Simulation summary

ZnFeTi(PO4)3 (R3c) was studied in r2SCAN+U and HSE06, where its highest polar longitudinal frequency equals 1273 cm-1.

Within r2SCAN+U and HSE06, PbFeO(BO3) (Pnma) is found to have a highest polar longitudinal frequency of 1310 cm-1.

LAMOX (P1) was studied in DFT-r2SCAN, where its highest polar longitudinal frequency equals 956 cm-1.

Within DFT-r2SCAN, beta-lithium sulphate is found to have a highest polar longitudinal frequency of 1227 cm-1.

Within r2SCAN+U and HSE06, Fe2C2N3H3F5 (C2/c) is found to have a highest polar longitudinal frequency of 3442 cm-1.

Gd3WO6(BO3) (P63) was studied in r2SCAN and HSE06, where its highest polar longitudinal frequency equals 1367 cm-1.

Within r2SCAN and r2SCAN+rVV10, SnSeS (C2/m) is found to have a highest polar longitudinal frequency of 324 cm-1.

Within r2SCAN and r2SCAN+rVV10, Zn2TeSe (I-42d) is found to have a highest polar longitudinal frequency of 235 cm-1.

Within r2SCAN and HSE06, Sm2Cu(SO4)2(TeO3)2 (P-1) is found to have a highest polar longitudinal frequency of 1251 cm-1.

Within DFT-r2SCAN, Dy2Be2GeO7 (P-421m) is found to have a highest polar longitudinal frequency of 1026 cm-1.

AgAlSeS (I212121) was studied in DFT-r2SCAN, where its highest polar longitudinal frequency equals 468 cm-1.

KNbS2 (P63/mmc) was studied in DFT-r2SCAN, where its highest polar longitudinal frequency equals 410 cm-1.

orthorhombic magnesium silicon nitride was studied in DFT-r2SCAN, where its highest polar longitudinal frequency equals 1036 cm-1.

Within DFT-r2SCAN, Cu3TaTeSe3 (R3m) is found to have a highest polar longitudinal frequency of 282 cm-1.

NiMnO2(OH) (Cmc21) was studied in r2SCAN+U and HSE06, where its highest polar longitudinal frequency equals 3030 cm-1.

KHgSbS3 (C2/c) was studied in r2SCAN and r2SCAN+rVV10, where its highest polar longitudinal frequency equals 378 cm-1.

Within DFT-r2SCAN, Ga3Al2P3S3 (Pmm2) is found to have a highest polar longitudinal frequency of 552 cm-1.

Within r2SCAN+rVV10 and HSE06, VP2S6 (P1) is found to have a highest polar longitudinal frequency of 620 cm-1.

Within DFT-r2SCAN, CuAlSeS (Cc) is found to have a highest polar longitudinal frequency of 473 cm-1.

Gd2Ti4O11 (C2/c) was studied in r2SCAN and HSE06, where its highest polar longitudinal frequency equals 855 cm-1.

Within DFT-r2SCAN, Na3NiH5 (Cmcm) is found to have a highest polar longitudinal frequency of 1901 cm-1.

Within DFT-r2SCAN, La2ScTaO7 (Imma) is found to have a highest polar longitudinal frequency of 688 cm-1.

caesium selenide (Pnma) was studied in r2SCAN and r2SCAN+rVV10, where its highest polar longitudinal frequency equals 141 cm-1.

Within DFT-r2SCAN, CaZnSi2O6 clinopyroxene is found to have a highest polar longitudinal frequency of 1124 cm-1.